Calculated properties

Within GGA-PBEsol, Si on a lattice site in a sheet of C (+3.2% in-plane biaxial strain, 1 in 32 substituted) is found to have an electron affinity of 4.29 eV. NbMo2S6 (Cm) was studied in PBE+D3(BJ), where its lattice constant a equals 5.559 Å, its lattice constant b equals 9.631 Å, its lattice constant c equals 6.119 Å, its density equals 5.074 g/cm³, its mean distance to the nearest neighbour equals 2.407 Å and its mean distance from Nb to its 6 nearest neighbours equals 2.443 Å. NbO₇ScY₂ (#8) was studied in MACE-MPA-0 (machine-learned potential), where its volume equals 16.4 Å³/atom. GeSiW(010) surface (#63) (12.1 Å thick) was studied in PW91, where its density of states within about 0.2 eV of the Fermi level equals 0.491 states/eV per atom. BCLi(11-20) surface (#194) (8.2 Å thick) was studied in PBE0@PBE, where its computed band gap equals 2.42 eV. AsGa₂N (#115) was studied in GGA-PBEsol, where its density equals 5.779 g/cm³, its mean distance to the nearest neighbour equals 2.133 Å, its mean distance from As to its 4 nearest neighbours equals 2.368 Å and its mean distance from N to its 4 nearest neighbours equals 2.055 Å. Within DFT-LDA, Ga-site Si (site 2 of 2) in Ga₂In₂Se₃Te (#156) (substitution level 1/8) is found to have a computed gap between filled and empty levels of 0.000 eV. Within PBE0@PBE, HfO₄Si(110) surface (#216) (5.8 Å thick) is found to have a computed smallest direct gap of 3.443 eV. Ag₂Au₃Cu₇ (#115) was studied in PET-OMat-S (machine-learned potential), where its elastic constant C44 equals 44.17 GPa. A sheet of Sb2SSeTe (R3m) (3 layers) was studied in PBEsol+D3 (remark: doubtful), where its electron affinity equals 4.39 eV. Within rSCAN, hcp Li(0001) surface (5.1 Å thick) is found to have a surface energy of 0.49 J/m2. LaO₄Sb (#36) was studied in SevenNet-0 (machine-learned potential), where its volume equals 14.1 Å³/atom.